First-principles data

Formula & System & Method & Remark & Result \\
\hline
an isolated pair of neutral Si and Y atoms & lowest electronic state found, the interaction energy over the bare nuclei's repulsion & scalar-relativistic r2SCAN & not checked against measurements & screening function (1.8 Å apart) 0.000470; screening function (2 Å apart) -0.000193; screening function (2.2 Å apart) -0.000527 \\
pair of neutral Sn and Bi atoms in vacuum & lowest electronic state found, interaction energy divided by the bare nuclear Coulomb repulsion & scalar-relativistic r2SCAN & not checked against measurements & screening function (0.4 Å apart) 0.0600; screening function (0.45 Å apart) 0.0475; screening function (0.5 Å apart) 0.0384; screening function (0.6 Å apart) 0.0261; screening function (0.7 Å apart) 0.0177; screening function (0.8 Å apart) 0.0123 \\
pair of neutral O and Rb atoms in vacuum & lowest electronic state found, interaction energy divided by the bare nuclear Coulomb repulsion & scalar-relativistic r2SCAN & not checked against measurements & screening function (0.15 Å apart) 0.346; screening function (0.2 Å apart) 0.269; screening function (0.25 Å apart) 0.216; screening function (0.3 Å apart) 0.172; screening function (0.35 Å apart) 0.137; screening function (0.4 Å apart) 0.110 \\
pair of neutral Cr and I atoms in vacuum & lowest electronic state found, interaction energy divided by the bare nuclear Coulomb repulsion & scalar-relativistic r2SCAN & not checked against measurements & screening function (0.7 Å apart) 0.0246; screening function (0.8 Å apart) 0.0176; screening function (0.9 Å apart) 0.0130; screening function (1 Å apart) 0.00950; screening function (1.1 Å apart) 0.00685; screening function (1.2 Å apart) 0.00493 \\
pair of neutral Al and Zr atoms in vacuum & lowest electronic state found, interaction energy divided by the bare nuclear Coulomb repulsion & scalar-relativistic r2SCAN & not checked against measurements; r2SCAN's free Zr atom has a configuration that isn't the lowest in CCSD(T) & screening function (0.9 Å apart) 0.0187; screening function (1 Å apart) 0.0142; screening function (1.1 Å apart) 0.0104; screening function (1.2 Å apart) 0.00749; screening function (1.3 Å apart) 0.00532; screening function (1.4 Å apart) 0.00377 \\
pair of neutral Pd and Ag atoms in vacuum & lowest electronic state found, interaction energy divided by the bare nuclear Coulomb repulsion & scalar-relativistic r2SCAN & not checked against measurements & screening function (0.8 Å apart) 0.0150; screening function (0.9 Å apart) 0.0103; screening function (1 Å apart) 0.00729; screening function (1.1 Å apart) 0.00518; screening function (1.2 Å apart) 0.00368; screening function (1.3 Å apart) 0.00257 \\
pair of neutral Fe and I atoms in vacuum & lowest electronic state found, interaction energy divided by the bare nuclear Coulomb repulsion & scalar-relativistic r2SCAN & not checked against measurements & screening function (0.3 Å apart) 0.130; screening function (0.35 Å apart) 0.102; screening function (0.4 Å apart) 0.0818; screening function (0.45 Å apart) 0.0662; screening function (0.5 Å apart) 0.0528; screening function (0.6 Å apart) 0.0340 \\
an isolated pair of neutral Zn and I atoms & lowest electronic state found, the interaction energy over the bare nuclei's repulsion & scalar-relativistic r2SCAN & not checked against measurements & screening function (2.2 Å apart) -0.000108; screening function (2.4 Å apart) -0.000162 \\
pair of neutral Mg and Te atoms in vacuum & lowest electronic state found, interaction energy divided by the bare nuclear Coulomb repulsion & scalar-relativistic r2SCAN & not checked against measurements; the basis may hold a barely bound electron too tightly & screening function (0.4 Å apart) 0.0994 \\
pair of neutral S and Re atoms in vacuum & lowest electronic state found, interaction energy divided by the bare nuclear Coulomb repulsion & scalar-relativistic r2SCAN & not checked against measurements; lacks spin-orbit coupling, which matters here & screening function (1.6 Å apart) 0.000261; screening function (1.8 Å apart) -0.000243; screening function (2 Å apart) -0.000492 \\
pair of neutral Ga and Cs atoms in vacuum & lowest electronic state found, interaction energy divided by the bare nuclear Coulomb repulsion & scalar-relativistic r2SCAN & not checked against measurements & screening function (2.2 Å apart) 0.000176; screening function (2.4 Å apart) 5.64e-05; screening function (2.6 Å apart) -1.54e-05; screening function (2.8 Å apart) -5.64e-05 \\
pair of neutral H and Y atoms in vacuum & lowest electronic state found, interaction energy divided by the bare nuclear Coulomb repulsion & scalar-relativistic r2SCAN & not checked against measurements & screening function (0.25 Å apart) 0.230; screening function (0.3 Å apart) 0.190; screening function (0.35 Å apart) 0.161; screening function (0.4 Å apart) 0.137; screening function (0.45 Å apart) 0.116; screening function (0.5 Å apart) 0.0985 \\
an isolated pair of neutral He and Co atoms & lowest electronic state found, the interaction energy over the bare nuclei's repulsion & scalar-relativistic r2SCAN & not checked against measurements; r2SCAN's free Co atom has a configuration that isn't the lowest in CCSD(T) & screening function (1.6 Å apart) 0.00125; screening function (1.8 Å apart) 0.000820; screening function (2 Å apart) 0.000611; screening function (2.2 Å apart) 0.000444; screening function (2.4 Å apart) 0.000319; screening function (2.6 Å apart) 0.000222 \\
pair of neutral Sc and Br atoms in vacuum & lowest electronic state found, interaction energy divided by the bare nuclear Coulomb repulsion & scalar-relativistic r2SCAN & not checked against measurements & screening function (2 Å apart) -0.000483; screening function (2.2 Å apart) -0.000844 \\
an isolated pair of neutral Cl and I atoms & lowest electronic state found, the interaction energy over the bare nuclei's repulsion & scalar-relativistic r2SCAN & not checked against measurements & screening function (0.25 Å apart) 0.181; screening function (0.3 Å apart) 0.144; screening function (0.35 Å apart) 0.114; screening function (0.4 Å apart) 0.0912; screening function (0.45 Å apart) 0.0747; screening function (0.5 Å apart) 0.0623 \\
pair of neutral Sc and Kr atoms in vacuum & lowest electronic state found, interaction energy divided by the bare nuclear Coulomb repulsion & scalar-relativistic r2SCAN & not checked against measurements & screening function (1.2 Å apart) 0.00702; screening function (1.3 Å apart) 0.00527; screening function (1.4 Å apart) 0.00396; screening function (1.5 Å apart) 0.00297; screening function (1.6 Å apart) 0.00222; screening function (1.8 Å apart) 0.00121 \\
pair of neutral S and La atoms in vacuum & lowest electronic state found, interaction energy divided by the bare nuclear Coulomb repulsion & scalar-relativistic r2SCAN & not checked against measurements & screening function (0.25 Å apart) 0.177; screening function (0.3 Å apart) 0.140; screening function (0.35 Å apart) 0.110; screening function (0.4 Å apart) 0.0880; screening function (0.45 Å apart) 0.0718; screening function (0.5 Å apart) 0.0596 \\
pair of neutral Ge and Tl atoms in vacuum & lowest electronic state found, interaction energy divided by the bare nuclear Coulomb repulsion & scalar-relativistic r2SCAN & not checked against measurements & screening function (0.8 Å apart) 0.0121; screening function (0.9 Å apart) 0.00840; screening function (1 Å apart) 0.00582 \\
an isolated pair of neutral Ar and Br atoms & lowest electronic state found, the interaction energy over the bare nuclei's repulsion & scalar-relativistic r2SCAN & not checked against measurements & screening function (3 Å apart) 3.96e-07 \\
an isolated pair of neutral Sr and Rh atoms & lowest electronic state found, the interaction energy over the bare nuclei's repulsion & scalar-relativistic r2SCAN & not checked against measurements & screening function (0.7 Å apart) 0.0239; screening function (0.8 Å apart) 0.0167; screening function (0.9 Å apart) 0.0113; screening function (1 Å apart) 0.00757; screening function (1.1 Å apart) 0.00506; screening function (1.2 Å apart) 0.00337 \\
pair of neutral F and Lu atoms in vacuum & lowest electronic state found, interaction energy divided by the bare nuclear Coulomb repulsion & scalar-relativistic r2SCAN & not checked against measurements & screening function (0.5 Å apart) 0.0504; screening function (0.6 Å apart) 0.0328; screening function (0.7 Å apart) 0.0211; screening function (0.8 Å apart) 0.0136; screening function (0.9 Å apart) 0.00888; screening function (1 Å apart) 0.00581 \\
pair of neutral Li and Y atoms in vacuum & lowest electronic state found, interaction energy divided by the bare nuclear Coulomb repulsion & scalar-relativistic r2SCAN & not checked against measurements & screening function (0.35 Å apart) 0.156; screening function (0.4 Å apart) 0.130; screening function (0.45 Å apart) 0.108; screening function (0.5 Å apart) 0.0892; screening function (0.6 Å apart) 0.0630; screening function (0.7 Å apart) 0.0461 \\
pair of neutral Mo and Ba atoms in vacuum & lowest electronic state found, interaction energy divided by the bare nuclear Coulomb repulsion & scalar-relativistic r2SCAN & not checked against measurements & screening function (1.4 Å apart) 0.00205; screening function (1.5 Å apart) 0.00141; screening function (1.6 Å apart) 0.000946; screening function (1.8 Å apart) 0.000381; screening function (2 Å apart) 0.000122; screening function (2.2 Å apart) 2.88e-05 \\
pair of neutral S and Hf atoms in vacuum & lowest electronic state found, interaction energy divided by the bare nuclear Coulomb repulsion & scalar-relativistic r2SCAN & not checked against measurements; lacks spin-orbit coupling, which matters here & screening function (1.5 Å apart) 0.000865; screening function (1.6 Å apart) 0.000336; screening function (1.8 Å apart) -0.000352; screening function (2 Å apart) -0.000697 \\